Within r²SCAN, Li3PrP2 (P-3m1) is found to have a conduction-band effective mass of 0.31 mₑ.